DFT results

PBE+D4 run on BaMg2P2 (#164), (11-20) surface plane, 11.0 Å thick layer finished: valence band maximum below the vacuum level = 4.0 eV
PBEsol run on CoCuSn2 (#164), (10-10) surface plane, 3.4 Å thick layer (remark: doubtful) finished: density of states N(E) averaged over approximately E_F ± 0.2 eV = 1.107 states/eV per atom